First-principles data

HSE06 predicts that RbTl₃La₂In₂O₈ [C2/m] has a mean Rb–neighbor distance (6 nearest neighbors) of 2.861 angstrom and a mean Tl–neighbor distance (6 nearest neighbors) of 2.935 angstrom.